DFT results

formula  system  theory  remark  result
amorphous In-Ga-Zn-O (In:Ga:Zn = 3:1:1)  In atom (bonded to 6 O; 3.16 Å from the defect) at an O vacancy holding one H (charge +1; as H on metal; the missing O was bonded to 2 In and 1 Ga; nearest metals Ga at 1.6 Å, In at 2.2 Å, In at 2.6 Å, In at 3.2 Å and In at 3.6 Å)  r2SCAN  such values missed their lab check, which had only other elements; a learned potential made the glass  ¹¹⁵In C_Q 152 MHz; quadrupolar asymmetry 0.25
non-crystalline In2O3  In atom (bonded to 5 O; 3.68 Å from the defect) at interstitial H (charge +1; as a hydroxyl; nearest metals In at 2.5 Å, In at 2.6 Å, In at 2.7 Å, In at 2.8 Å and In at 3.0 Å)  HSE06 on r2SCAN geometries  such values missed their lab check, which had only other elements; a learned potential made the glass  ¹¹⁵In C_Q 177 MHz
amorphous In-Ga-Zn-O (In:Ga:Zn = 5:1:3)  In atom (bonded to 5 O; 2.82 Å from the defect) at interstitial H (charge -1; as a hydroxyl; nearest metals Zn at 2.6 Å, In at 2.8 Å, In at 2.9 Å, In at 3.1 Å and In at 3.1 Å)  r2SCAN  such values missed their lab check, which had only other elements; a learned potential made the glass; metals trap two of the electrons, and in HSE06 such forms are almost never as stable as charge +1; includes a lasting rearrangement of the glass  ¹¹⁵In C_Q -235 MHz; quadrupolar asymmetry 0.37
amorphous In-Ga-Zn oxide (In:Ga:Zn = 3:1:2)  In atom (bonded to 5 O; to 6 O without the defect; 2.58 Å from the defect) at an O vacancy (charge +2; the missing O was bonded to 1 In and 2 Zn; nearest metals Zn at 2.2 Å, In at 2.6 Å, Zn at 2.9 Å, Zn at 3.2 Å and In at 3.2 Å)  LAK on r2SCAN geometries  such values missed their lab check, which had only other elements; a learned potential made the glass; the sign means little, as η is near 1  ¹¹⁵In C_Q 242 MHz
amorphous In-Ga-Zn oxide (In:Ga:Zn = 10:1:1)  In atom (bonded to 6 O at 2.13 to 2.29 Å), defect-free, quenched sample 2  LAK on r2SCAN geometries  such values missed their lab check, which had only other elements; a learned potential made the glass  ¹¹⁵In C_Q 148 MHz
reduced-density amorphous InGaZnO4 (ρ = 4.75 g cm⁻³)  In atom (bonded to 5 O; 3.91 Å from the defect) at an O vacancy (charge +2; the missing O was bonded to 3 In; nearest metals In at 2.3 Å, In at 2.5 Å, In at 2.7 Å, Ga at 3.2 Å and Ga at 3.6 Å)  LAK on r2SCAN geometries  such values missed their lab check, which had only other elements; a learned potential made the glass; the sign means little, as η is near 1  ¹¹⁵In C_Q -181 MHz
indium zinc oxide (amorphous, 2 In per 1 Zn)  In atom (bonded to 6 O; 2.85 Å from the defect) at interstitial H (charge +1; as a hydroxyl; nearest metals Zn at 2.7 Å, In at 2.7 Å, In at 2.9 Å, Zn at 3.0 Å and In at 3.2 Å)  LAK on r2SCAN geometries  such values missed their lab check, which had only other elements; a learned potential made the glass  ¹¹⁵In C_Q 191 MHz
amorphous In-Ga-Zn oxide (In:Ga:Zn = 2:1:1)  In atom (bonded to 6 O; 2.53 Å from the defect) at interstitial H (charge -1; as a hydroxyl; nearest metals In at 2.5 Å, Zn at 2.5 Å, In at 2.6 Å, In at 2.6 Å and Zn at 2.7 Å)  LAK on r2SCAN geometries  such values missed their lab check, which had only other elements; a learned potential made the glass; metals trap two of the electrons, and in HSE06 such forms are almost never as stable as charge +1  ¹¹⁵In C_Q 252 MHz
amorphous In-Ga-Zn-O (In:Ga:Zn = 4:2:3)  In atom (bonded to 5 O; to 6 O without the defect; 2.47 Å from the defect) at an O vacancy (charge +2; the missing O was bonded to 2 In, 1 Ga and 1 Zn; nearest metals Ga at 2.0 Å, In at 2.1 Å, In at 2.5 Å, Zn at 2.6 Å and Zn at 3.2 Å)  LAK on r2SCAN geometries  such values missed their lab check, which had only other elements; a learned potential made the glass  ¹¹⁵In C_Q -134 MHz
amorphous In-Ga-Zn-O (In:Ga:Zn = 4:1:1)  In atom (neighbours O at 2.13, 2.17, 2.21, 2.22, 2.23 and 2.25 Å; nearest metal Zn at 3.07 Å; 2.38 Å from the defect) at interstitial H (charge +1; as a hydroxyl; nearest metals In at 2.4 Å, In at 2.6 Å, In at 2.7 Å, Zn at 2.7 Å and In at 3.1 Å)  r2SCAN  such values missed their lab check, which had only other elements; a learned potential made the glass  ¹¹⁵In C_Q 192 MHz; quadrupolar asymmetry 0.65
amorphous In-Ga-Zn-O (In:Ga:Zn = 1:3:2)  In atom (bonded to 5 O; to 6 O without the defect; 2.42 Å from the defect) at an O vacancy (charge 0; the missing O was bonded to 1 In, 1 Ga and 1 Zn; nearest metals Ga at 1.4 Å, Zn at 1.6 Å, In at 2.4 Å, Ga at 3.1 Å and In at 3.4 Å)  LAK on r2SCAN geometries  such values missed their lab check, which had only other elements; a learned potential made the glass  ¹¹⁵In C_Q -248 MHz
indium gallium oxide (amorphous, 3 In per 1 Ga)  In atom (neighbours O at 2.12, 2.12, 2.14, 2.16, 2.29 and 2.36 Å; nearest metal Ga at 3.05 Å; 3.98 Å from the defect) at an O vacancy (charge +2; the missing O was bonded to 2 In and 2 Ga; nearest metals In at 2.2 Å, Ga at 2.4 Å, In at 2.5 Å, Ga at 2.6 Å and Ga at 3.4 Å)  LAK on r2SCAN geometries  such values missed their lab check, which had only other elements; a learned potential made the glass; includes a lasting rearrangement of the glass  ¹¹⁵In C_Q -163 MHz; quadrupolar asymmetry 0.88
indium zinc oxide (amorphous, 5 In per 1 Zn)  In atom (bonded to 5 O at 2.04 to 2.56 Å), quenched structure 1, no defects  r2SCAN  such values missed their lab check, which had only other elements; a learned potential made the glass  ¹¹⁵In C_Q 342 MHz; quadrupolar asymmetry 0.30
indium gallium oxide (amorphous, 1 In per 1 Ga)  In atom (bonded to 5 O; 3.75 Å from the defect) at an O vacancy holding one H (charge +1; as H on metal; the missing O was bonded to 2 In and 1 Ga; nearest metals Ga at 1.7 Å, In at 2.1 Å, In at 2.8 Å, Ga at 3.1 Å and Ga at 3.2 Å)  LAK on r2SCAN geometries  such values missed their lab check, which had only other elements; a learned potential made the glass  ¹¹⁵In C_Q -160 MHz
indium zinc oxide (amorphous, 1 In per 1 Zn)  In atom (with a share of the trapped electrons; neighbours O at 2.11, 2.14, 2.26 and 2.46 Å; nearest metal In at 2.83 Å; 1.69 Å from the defect) at an O vacancy holding one H (charge -1; as H on metal; the missing O was bonded to 3 In and 1 Zn; nearest metals In at 1.7 Å, In at 2.3 Å, In at 2.5 Å, In at 2.5 Å and Zn at 3.5 Å)  LAK on r2SCAN geometries  such values missed their lab check, which had only other elements; a learned potential made the glass; it may ionize in a larger cell; metals trap two of the electrons, and in HSE06 such forms are almost never as stable as charge +1  ¹¹⁵In C_Q -168 MHz; quadrupolar asymmetry 0.67
indium zinc oxide (amorphous, 1 In per 2 Zn)  In atom (with a share of the trapped electrons; neighbours O at 2.13, 2.14, 2.25 and 2.31 Å; nearest metal In at 3.00 Å; 4.82 Å from the defect) at an O vacancy holding one H (charge -1; as H on metal; the missing O was bonded to 2 In and 2 Zn; nearest metals Zn at 1.9 Å, Zn at 2.0 Å, In at 2.2 Å, In at 2.4 Å and Zn at 3.3 Å)  HSE06 on r2SCAN geometries  such values missed their lab check, which had only other elements; a learned potential made the glass; it may ionize in a larger cell; metals trap two of the electrons, and in HSE06 such forms are almost never as stable as charge +1  ¹¹⁵In C_Q 269 MHz; quadrupolar asymmetry 0.53
amorphous In-Ga-Zn oxide (In:Ga:Zn = 2:2:1)  In atom (bonded to 6 O at 2.08 to 2.26 Å), defect-free, quenched sample 2  LAK on r2SCAN geometries  such values missed their lab check, which had only other elements; a learned potential made the glass  ¹¹⁵In C_Q -242 MHz
indium gallium oxide (amorphous, 2 In per 1 Ga)  In atom (bonded to 6 O at 2.08 to 2.51 Å), quenched structure 1, no defects  LAK on r2SCAN geometries  such values missed their lab check, which had only other elements; a learned potential made the glass; the sign means little, as η is near 1  ¹¹⁵In C_Q 200 MHz
amorphous In-Ga-Zn oxide (In:Ga:Zn = 1:1:2)  In atom (bonded to 5 O at 2.04 to 2.23 Å), defect-free, quenched sample 6  LAK on r2SCAN geometries  such values missed their lab check, which had only other elements; a learned potential made the glass  ¹¹⁵In C_Q -227 MHz
amorphous In-Ga-Zn-O (In:Ga:Zn = 2:1:2)  In atom (bonded to 5 O; 2.70 Å from the defect) at interstitial H (charge -1; as a hydroxyl; nearest metals In at 2.6 Å, Zn at 2.7 Å, In at 2.7 Å, In at 2.7 Å and In at 2.8 Å)  r2SCAN  such values missed their lab check, which had only other elements; a learned potential made the glass; it may ionize in a larger cell; metals trap two of the electrons, and in HSE06 such forms are almost never as stable as charge +1; includes a lasting rearrangement of the glass  ¹¹⁵In C_Q 298 MHz; quadrupolar asymmetry 0.14
amorphous In-Ga-Zn oxide (In:Ga:Zn = 3:2:1)  In atom (bonded to 6 O at 2.08 to 2.46 Å), defect-free, quenched sample 1  r2SCAN  such values missed their lab check, which had only other elements; a learned potential made the glass  ¹¹⁵In C_Q 259 MHz; quadrupolar asymmetry 0.17